LaGeSb (Cmcm) was studied in r2SCAN+rVV10, where its per-atom electron population of the occupied La(5d) states equals 2.2, its barycentre of the filled part of the La 5d band referenced to the Fermi energy equals -2.41 eV, its per-atom electron population of the occupied La(4f) states equals 0.2, its barycentre of the filled part of the La 4f band referenced to the Fermi energy equals -1.54 eV, its per-atom electron population of the occupied Ge(4s) states equals 1.4 and its barycentre of the filled part of the Ge 4s band referenced to the Fermi energy equals -8.18 eV.

Within r2SCAN, CuSb2Zr6 (No. 189) is found to have a per-atom electron population of the occupied Sb(5p) states of 3.6 and a barycentre of the filled part of the Sb 5p band referenced to the Fermi energy of -3.54 eV.

CaGe2S4 (No. 62) was studied in r2SCAN, where its per-atom electron population of the occupied Ge(4s) states equals 1.6, its mean energy of the filled germanium 4s states measured from the valence band edge equals -7.88 eV, its per-atom electron population of the occupied Ge(4p) states equals 1.9, its per-atom electron population of the occupied S(3p) states equals 4.8 and its mean energy of the filled sulfur 3p states measured from the valence band edge equals -2.78 eV.

Within r2SCAN, AsCa2PZn (No. 36) is found to have a per-atom electron population of the occupied Zn(3d) states of 10, a mean energy of the filled zinc 3d states measured from the valence band edge of -7.12 eV, a per-atom electron population of the occupied As(4s) states of 1.8, a mean energy of the filled arsenic 4s states measured from the valence band edge of -10.39 eV, a per-atom electron population of the occupied As(4p) states of 4.9 and a mean energy of the filled arsenic 4p states measured from the valence band edge of -1.96 eV.

LaPtRh2 (No. 166) was studied in r2SCAN, where its per-atom electron population of the occupied Pt(5d) states equals 8.9 and its barycentre of the filled part of the Pt 5d band referenced to the Fermi energy equals -3.31 eV.

Within r2SCAN, As4HfNi2Pd2Ti2 (No. 6) is found to have a per-atom electron population of the occupied Hf(5d) states of 3.1, a barycentre of the filled part of the Hf 5d band referenced to the Fermi energy of -3.28 eV, a per-atom electron population of the occupied Ti(3d) states of 2.9, a barycentre of the filled part of the Ti 3d band referenced to the Fermi energy of -2.39 eV, a per-atom electron population of the occupied Ni(3d) states of 8.9 and a barycentre of the filled part of the Ni 3d band referenced to the Fermi energy of -2.44 eV.

Within r2SCAN, MnNaS2 (No. 31) is found to have a per-atom electron population of the occupied Mn(3d) states of 5.2, a mean energy of the filled manganese 3d states measured from the valence band edge of -3.10 eV, a per-atom electron population of the occupied S(3p) states of 5.0 and a mean energy of the filled sulfur 3p states measured from the valence band edge of -2.76 eV.

Within r2SCAN, Ca3N8WZr3 (No. 166) is found to have a per-atom electron population of the occupied Zr(4d) states of 2.0, a mean energy of the filled zirconium 4d states measured from the valence band edge of -3.02 eV, a per-atom electron population of the occupied W(5d) states of 3.4, a mean energy of the filled tungsten 5d states measured from the valence band edge of -4.07 eV, a per-atom electron population of the occupied N(2p) states of 4.3 and a mean energy of the filled nitrogen 2p states measured from the valence band edge of -2.37 eV.

Within r2SCAN, Ca2InIr2Zn3 (No. 8) is found to have a per-atom electron population of the occupied In(5p) states of 2.6 and a barycentre of the filled part of the In 5p band referenced to the Fermi energy of -2.96 eV.

Cu2SiS3 (Cmc21) was studied in r2SCAN, where its per-atom electron population of the occupied Cu(3d) states equals 9.8, its mean energy of the filled copper 3d states measured from the valence band edge equals -1.99 eV, its per-atom electron population of the occupied Si(3p) states equals 2.2, its per-atom electron population of the occupied S(3p) states equals 4.8 and its mean energy of the filled sulfur 3p states measured from the valence band edge equals -4.70 eV.

Within r2SCAN, Al5GaRu6 (No. 71) is found to have a per-atom electron population of the occupied Al(3p) states of 2.0 and a barycentre of the filled part of the Al 3p band referenced to the Fermi energy of -3.72 eV.

Within r2SCAN, Bi2F11La (No. 72) is found to have a per-atom electron population of the occupied Bi(6p) states of 0.9, a barycentre of the filled part of the Bi 6p band referenced to the Fermi energy of -5.06 eV, a per-atom electron population of the occupied F(2p) states of 5.5 and a barycentre of the filled part of the F 2p band referenced to the Fermi energy of -3.18 eV.

C24H30Cl4N4O2 (No. 2) was studied in r2SCAN+rVV10, where its per-atom electron population of the occupied C(2p) states equals 2.8, its mean energy of the filled carbon 2p states measured from the valence band edge equals -5.09 eV, its per-atom electron population of the occupied H(1s) states equals 0.6, its mean energy of the filled hydrogen 1s states measured from the valence band edge equals -6.22 eV, its per-atom electron population of the occupied O(2p) states equals 5.0 and its mean energy of the filled oxygen 2p states measured from the valence band edge equals -4.11 eV.

BaNa2Rb2Sb2 (No. 166) was studied in r2SCAN+rVV10, where its per-atom electron population of the occupied Sb(5p) states equals 4.8 and its mean energy of the filled antimony 5p states measured from the valence band edge equals -0.81 eV.

Within r2SCAN, CsGe3O9Ta (No. 188) is found to have a per-atom electron population of the occupied Cs(5p) states of 6.0, a mean energy of the filled cesium 5p states measured from the valence band edge of -5.45 eV, a per-atom electron population of the occupied Ge(4s) states of 0.5, a mean energy of the filled germanium 4s states measured from the valence band edge of -7.46 eV, a per-atom electron population of the occupied Ge(4p) states of 0.9 and a mean energy of the filled germanium 4p states measured from the valence band edge of -4.14 eV.

Within r2SCAN, AlAu6SiSr2 (No. 166) is found to have a per-atom electron population of the occupied Au(5d) states of 9.7, a barycentre of the filled part of the Au 5d band referenced to the Fermi energy of -5.00 eV, a per-atom electron population of the occupied Al(3p) states of 2.9, a barycentre of the filled part of the Al 3p band referenced to the Fermi energy of -3.39 eV, a per-atom electron population of the occupied Si(3p) states of 3.4 and a barycentre of the filled part of the Si 3p band referenced to the Fermi energy of -4.35 eV.